DFT results

At the ωB97M-V//r2SCAN+rVV10 level, the reaction Al* + F* + Hhfac(g) → Al(hfac)* + HF(g) at a top Al atom (originally bonded to 2 O and 2 F) on amorphous Al2O3 surface with an F coverage of 7.2 nm⁻² (1.11 nm² cell) (remark: not checked against measurements; one patch of a glass that a learned potential made; the surface is metastable, as it has a lower form) shows a reaction energy of the ligand's uptake of -0.66 eV. At the rev-vdW-DF2//r2SCAN+rVV10 level, the reaction Hf* + CH3CN(g) → Hf(CH3CN)* at a top Hf atom (originally bonded to already come out onto the surface, 6.3 Å from its site, and has 6 F) on fluorinated monoclinic HfO2(-111), with 18.3 F per nm² (in a rebuilt form of the surface, 1.31 nm² cell) (remark: not checked against measurements; the surface has many rebuilt forms, and lower ones may exist; the surface is metastable, as it has a lower form) shows a reaction energy of the ligand's uptake of -0.96 eV. According to rev-vdW-DF2//r2SCAN+rVV10, the reaction Zr(acac)* + F* + Sn(acac)2(g) → Zr(acac)2* + SnF(acac)(g) at a top Zr atom (originally bonded to 6 F) on ZrF4(100) in the β phase (1.54 nm² cell) (remark: not checked against measurements; crowded by its periodic images) has a reaction energy of the ligand's uptake of -0.40 eV. According to r2SCAN+rVV10, the reaction Y* + F* + Al(CH3)3(g) → Y(CH3)* + AlF(CH3)2(g) at a top Y atom (originally bonded to 3 O and 3 F) on fluorinated bixbyite Y2O3(111), with 3.1 F per nm² (1.94 nm² cell) (remark: not checked against measurements) has a reaction energy of the ligand's uptake of 0.89 eV.